Simulation summary

* one Cl atom on freestanding h-BN monolayer with a V_B defect having its 3 rim sites occupied by substitutional O: rev-vdW-DF2 on r²SCAN+rVV10 geometries (remark: r2SCAN+rVV10 missed the one such barrier measured; bonds of the sheet break open; partly strain, at r2SCAN+rVV10's lattice constant) transition-state energy for permeation relative to the free atom 2.71 eV, transition-state energy for passing through the sheet, relative to ½ Cl₂ 4.12 eV, energy at the transition state for passing through, with respect to adsorption on the pristine sheet 3.45 eV
* one H atom on suspended graphene containing a double vacancy with its 4 rim C atoms replaced by N: r²SCAN+rVV10 (remark: not checked against measurements; roughly relaxed, and needn't be a minimum or a saddle) energy at the narrowest point of the widest pore, relative to the free atom -2.48 eV
* one C atom on a free-standing graphene sheet bearing a Stone–Wales defect: r²SCAN+rVV10 (remark: r2SCAN+rVV10 missed the one such barrier measured; bonds of the sheet break open; changing places with one of the sheet's atoms may be far easier) transition-state energy for permeation relative to the free atom -3.10 eV, energy at the transition state for passing through, with respect to adsorption on the pristine sheet -2.10 eV
* one Mg atom on free-standing single-layer 1T-PtSe₂ with one Pt atom removed: rev-vdW-DF2 on r²SCAN+rVV10 geometries (remark: the same calculation in r2SCAN+rVV10 missed its lab check; may not be converged) transition-state energy for penetration relative to the free atom -1.02 eV, relative energy of the pass-through transition state (zero: adatom on pristine sheet) -0.30 eV
* single Y atom on freestanding 1T-PtSe₂ monolayer with two Se vacancies at nearest sites on opposite faces: rev-vdW-DF2 on r²SCAN+rVV10 geometries (remark: the same calculation in r2SCAN+rVV10 missed its lab check) transition-state energy for penetration relative to the free atom -6.29 eV, relative energy of the pass-through transition state (zero: adatom on pristine sheet) -2.01 eV
* single Ta adatom on free-standing pristine monolayer 1H-MoS₂ under 6% biaxial tensile strain: r²SCAN+rVV10 (remark: this method missed its lab check; the top is a crossing of two electronic states) transition-state energy for penetration relative to the free atom -5.07 eV, transition-state energy for passing through the sheet, relative to bulk Ta 3.23 eV
* Nb single atom + V_S(top) in free-standing 1T-SnS₂ monolayer: RPBE on r²SCAN+rVV10 geometries (remark: the same calculation in r2SCAN+rVV10 missed its lab check; may not be converged) transition-state energy for penetration relative to the free atom -4.97 eV, relative energy of the pass-through transition state (zero: adatom on pristine sheet) 0.19 eV
* one B atom on free-standing monolayer h-BN with a four-atom hole (one B and its three neighbours): r²SCAN+rVV10 (remark: r2SCAN+rVV10 missed the one such barrier measured; bonds of the sheet break open; changing places with one of the sheet's atoms may be far easier) transition-state energy for permeation relative to the free atom -3.69 eV, energy at the transition state for passing through, with respect to adsorption on the pristine sheet -3.06 eV
* one S atom on free-standing monolayer 1H-WSe2 with two Se vacancies, one in each face and as close as they can be: HSE06-D3(BJ) on r²SCAN+rVV10 geometries (remark: r2SCAN+rVV10 missed the one such barrier measured; bonds of the sheet break open; partly strain, at r2SCAN+rVV10's lattice constant) transition-state energy for permeation relative to the free atom -4.44 eV, energy at the transition state for passing through, with respect to adsorption on the pristine sheet -2.70 eV
* Cr single atom + V_S(top) in free-standing 1T-ZrS₂ monolayer: RPBE on r²SCAN+rVV10 geometries (remark: the same calculation in r2SCAN+rVV10 missed its lab check) transition-state energy for penetration relative to the free atom -0.54 eV, energy relative to an adatom on the pristine sheet at its deepest site 0.00 eV, relative energy of the pass-through transition state (zero: adatom on pristine sheet) 1.93 eV
* Sc (single atom) / free-standing pristine 1L GaSe: HSE06+rVV10 on r²SCAN+rVV10 geometries (remark: the same calculation in r2SCAN+rVV10 missed its lab check; may not be converged) transition-state energy for penetration relative to the free atom -1.58 eV
* one B atom on defective freestanding ML 1H-WS₂ (single S vacancy in the top plane): HSE06-D3(BJ) on r²SCAN+rVV10 geometries (remark: r2SCAN+rVV10 missed the one such barrier measured; bonds of the sheet break open; partly strain, at r2SCAN+rVV10's lattice constant) transition-state energy for permeation relative to the free atom -2.49 eV, energy at the transition state for passing through, with respect to adsorption on the pristine sheet -0.34 eV